With r²SCAN, we obtain for a substitutional vanadium impurity at the Se site (site 2 of 2) in beta-O$_2$Se (substituted fraction x = 1/8) a theoretical largest spacing between adjacent energy levels near the Fermi level of 1.969 eV and a theoretical electronic gap between occupied and empty levels of 1.969 eV.
With SCAN+rVV10, we obtain for a substitutional Cl impurity at the F site in F$_6$FrRh in R-3, no. 148 (substituted fraction x = 1/18) (remark: doubtful: it includes the strain energy of another functional's geometry) an energy of substitution of 1.55 eV.
Calculations on a substitutional vanadium impurity at the Zn site in ordered Hg$_{0.75}$Zn$_{0.25}$Te in R3m, no. 160 (substituted fraction x = 1/4) with HSEsol (remark: doubtful: the moment doesn't fit the electron count, so bands are partly filled on this k-mesh) yield a theoretical largest spacing between adjacent energy levels near the Fermi level of 0.219 eV, a theoretical electronic gap between occupied and empty levels of 0.000 eV, a cell spin magnetic moment of 2.75 Bohr magnetons and a maximum spin magnetic moment on a single atom of 2.589 Bohr magnetons.
With r²SCAN, we obtain for a neutral Au-on-Ru antisite in La5Ru2Au in Fmmm (32-atom cell) a N(E) within ~0.4 eV of E$_F$ of 0.942 states/eV per atom.
Calculations on a substitutional Ag impurity at the Cu site (site 2 of 2) in Cl$_6$Cu$_2$Sn in R3, no. 146 (substituted fraction x = 1/8) with HSE06+D3(BJ) (remark: doubtful) yield a theoretical largest spacing between adjacent energy levels near the Fermi level of 2.260 eV.
Calculations on Sr2TaNbN2O4 in I4 with r²SCAN yield a harmonic mean of the directional hole effective masses of 0.530 m0, a modulus of rigidity (Hill average) of 93.26 GPa, a VRH Young's modulus of 226.7 GPa, a SrNbNO$_2$–SrTaNO$_2$ mixing energy (I4cm endmembers as reference) of 1.512 meV atom⁻¹, a Poisson's ratio from the Hill-averaged bulk and shear moduli of 0.215 and an aggregate compressional wave velocity V$_P$ of 6.179 km/s.
Calculations on a substitutional Sb impurity at the P site in Br$_5$Ca$_4$P in C2/m, no. 12 (substituted fraction x = 1/4) with r2SCAN+D3(BJ) yield a theoretical largest spacing between adjacent energy levels near the Fermi level of 2.139 eV and a theoretical electronic gap between occupied and empty levels of 2.139 eV.
With r²SCAN, we obtain for InMg$_2$PtSr in I4mm, no. 107 an a of 4.422 angstrom and a unit cell dimension c of 12.66 angstrom.